First-principles data

Task: estimate the r2SCAN+rVV10 result for H2S(ads) on diamond(111) with one C–H bond per topmost C atom (coverage 1.14 per nm², intact) (remark: not checked against measurements).
Answer: binding energy to the surface (negative if bound) -0.15 eV